Computed values

Within DFT-PBEsol, ordered Mg0.6Zn0.4Se0.4Te0.6 (space group R3m) (+2% biaxial strain in the (10-10) plane) is found to have an out-of-plane strain normal to (10-10) of -1.818 %.

InGaN2 (space group R-3m) (-0.8% biaxial strain in the (10-10) plane) was studied in DFT-r2SCAN, where its out-of-plane strain normal to (10-10) equals 0.714 %.